Calculated properties

Calculations on orthorhombic CaSiO2 (space group No. 74) with r²SCAN yield a heat of formation of -2.54 eV/atom. Calculations on tetragonal V2TiO6 (space group No. 136) with r2SCAN+U yield a G-modulus of 125 GPa and a tensile modulus of 322 GPa. Calculations on rhombohedral TiKTe2 (space group No. 166) with r²SCAN yield an atomic volume of 30.4 A^3/atom. Calculations on orthorhombic CrNi2Se3 (space group No. 59) with r2SCAN+rVV10 yield an atomic volume of 19.3 A^3/atom. With r²SCAN, we obtain for tetragonal AlPd5Co2S2 (space group No. 139) a magnetization M of 0.31 Bohr magnetons per atom. Calculations on rhombohedral In2Zn3O4 (space group No. 166) with r²SCAN yield a crystal density of 6.35 g/cm3, an energy above the lowest-energy combination of other phases of 20 meV/atom, a cohesive energy per atom of 3.70 eV/atom and a DOS at the Fermi level of 0.08 per eV per atom. Calculations on tetragonal Al2Cu2Mn2Ba5As6Te2 (space group No. 119) with r²SCAN yield a compression modulus of 50 GPa. Calculations on orthorhombic AuMnSi2 (space group No. 25) with r²SCAN yield an atomic volume of 15.8 A^3/atom.